Computed values

Q: What does r2SCAN give for Ag3MnSc4 (space group P4/mmm)?
A: The bulk modulus K is 80 GPa.